Formula & Symmetry & System & Theory & Remark & Result \\
\hline
amorphous oxide with a metal composition of In:Ga:Zn = 2:1:3 & - & In atom (bonded to 6 O; 3.32 Å from the defect) at an O vacancy (charge 0; the missing O was bonded to 2 In and 1 Zn; nearest metals Zn at 1.7 Å, In at 1.9 Å, In at 2.1 Å, In at 3.3 Å and Zn at 3.5 Å) & LAK on r2SCAN geometries & such values missed their lab check, which had only other elements; a learned potential made the glass; it may ionize in a larger cell & C_Q (e²qQ/h) of ¹¹⁵In -159 MHz \\
reaction Mo(N(CH3)2)3* → Mo(N(CH3)2)2* + N(CH3)2* on Si-terminated tetragonal MoSi2(112) & - & - & harmonic transition-state theory on rev-vdW-DF2 & this method missed its lab check on barriers; the surface itself rearranges; the barrier may be too low, as DFT didn't follow the whole path & log10 of the forward rate constant in s⁻¹ at 200 °C 6.6; log10 of the forward rate constant in s⁻¹ at 300 °C 7.8; log10 of the forward rate constant in s⁻¹ at 400 °C 8.6; common logarithm of the rate constant of the back reaction in s⁻¹ per site, at 300 °C and unit coverages -3.1 \\
gas-phase ligand exchange between VCl4 and AlH3 to form VHCl3 and AlH2Cl & - & - & ωB97X-D3(BJ) & - & reaction entropy change ΔS at 298 K and a pressure of 1 bar 33.1 J/(mol K); zero-point vibrational energy contribution to the heat of reaction 2.2 kJ/mol \\
amorphous oxide with a metal composition of In:Ga:Zn = 10:1:1 & - & O atom (bonded to 3 In and 1 Ga; 3.35 Å from the defect) at an O vacancy holding two H (charge +2; as one H on metal and a hydroxyl; the missing O was bonded to 3 In and 1 Zn; nearest metals In at 1.9 Å, In at 2.3 Å, Zn at 2.6 Å, In at 2.8 Å and In at 3.4 Å) & HSE06 on r2SCAN geometries & such values missed their lab check; a learned potential made the glass & ¹⁷O QCC (C_Q) 2.21 MHz \\
interstitial B at the metastable form of the coincidence interface of Al-terminated θ-CuAl2(001) with Ta-terminated WC-type TaN(0001) & - & one solute atom per 1.08 nm², matched at 3:15 surface cells, rotated by 15°, TaN strained by 0.1% and -3.7% & PBEsol & not checked against measurements; an idealized interface, with no sites tried inside the TaN; the clean interface may be only metastable & most negative segregation energy from an interstitial site in bulk CuAl$_{2}$ (negative if segregation is favoured) -1.31 eV \\
aqueous half-reaction [WO2(OH)(H2O)3]⁺ + e⁻ ⇌ [WO(OH)3(H2O)2] & - & - & ωB97M-V/SMD//B3LYP-D4 with no outer waters and a literature proton hydration energy & this method missed its lab check; the method's mean absolute error on like measurements is 0.49 V & standard reduction potential E° versus the standard hydrogen electrode -0.08 V \\
glassy InGaZnO$_{4}$ & - & Zn atom (bonded to 4 O; 2.76 Å from the defect) at interstitial H (charge -1; as a hydroxyl; nearest metals Zn at 2.4 Å, In at 2.6 Å, In at 2.6 Å, Zn at 2.8 Å and In at 3.2 Å) & HSE06 on r2SCAN geometries & such values missed their lab check; a learned potential made the glass; it may ionize in a larger cell; metals trap two of the electrons, and in HSE06 such forms are almost never as stable as charge +1; includes a lasting rearrangement of the glass & ⁶⁷Zn quadrupolar coupling constant C_Q 31.2 MHz \\
wurtzite InN & - & $\mathrm{Ni_{In}}$, with the pure elements as reservoirs & r2SCAN with HSE06 band edges & an unsure finite-size correction; not checked against measurements & defect formation enthalpy with the Fermi energy at midgap 2.14 eV; preferred defect charge q with the electron chemical potential at mid-gap 0.00 e \\
Cu & Fm-3m & F-H pair (F on Cu's site and interstitial H), 108-site supercell, 2.40 Å apart, sharing no host neighbours, H beside 5 Cu & r²SCAN & - & closest H-Cu contact 1.78 Å \\
hexagonal GaN & - & ($\mathrm{F_{i}}$–$\mathrm{V_{Ga}}$) defect complex, charge +1, spin 3/2, about C3v symmetry, nucleus: Ga with 4 N at 1.93 to 1.94 Å, 1.93 Å from the atom with the most spin, mean of 3 alike & HSE06 & a state with opposed spins is lower; the ground state is unsure; the isotropic part lacks core polarization & ⁶⁹Ga principal hyperfine coupling constant (smallest in magnitude) -30.6 MHz; middle principal value of A(⁶⁹Ga) by magnitude -33.7 MHz; principal value of A(⁶⁹Ga) with the greatest magnitude -34.8 MHz \\
the gas-phase reaction Sc(MeCp)3 → Sc(cyclo[C(CH2)CHCHCHCH])(MeCp) + cyclo[C(CH3)CHCH2CHCH] & - & - & RPBE//PBE0-D3(BJ) & the same calculation in ωB97M-V missed its lab check on main-group barriers; a bond opens before this saddle, over an unknown barrier & activation enthalpy ΔH‡ at 298 K, one step 143.8 kJ/mol \\
Li$_{2}$AuGe & F-43m, #216 & r2SCAN structure & HSE06 + Boltzmann transport with a constant mean free path & not checked against measurements & transverse orbital magnetoresistance Δρ/ρ at Bλ = 100 T nm (averaged over three axes) 0.61 %; transverse orbital magnetoresistance Δρ/ρ at Bλ = 1000 T nm (averaged over three axes) 20 %; orbital Δρ/ρ (B ∥ I, three-axis average, Bℓ = 100 T nm) 0.66 %; orbital Δρ/ρ (B ∥ I, three-axis average, Bℓ = 1000 T nm) 17 % \\